Ar (P6<sub>3</sub>/mmc), at 3 gigapascals by rVV10 (remark: doubtful: two programs disagree under rVV10) -> lowest optical phonon at the zone centre (negative if imaginary) 65.48 cm⁻¹
RbLuO<sub>2</sub> (P6<sub>3</sub>/mmc) by r²SCAN+D3(BJ)-ATM -> static dielectric constant 13.5
Hf<sub>2</sub>Al (P6<sub>3</sub>/mmc) by r2SCAN meta-GGA -> density of states within about 0.2 eV of the Fermi level 0.776 states/eV per atom, Drude plasma energy (mean over directions) 3.834 eV, Drude plasma energy (in the basal plane) 3.564 eV, Drude plasma energy (along c) 4.325 eV, resistivity times mean free path, ρλ (mean over directions) 13.32 10⁻¹⁶ Ω m², resistivity times mean free path, ρλ (in the basal plane) 14.78 10⁻¹⁶ Ω m²
NiCu (Pmmn) by PBEsol+SOC -> density of states within about 0.4 eV of the Fermi level 1.255 states/eV per atom, largest spin moment on one atom 0.241 μB, largest orbital moment on one atom, in size 0.023 μB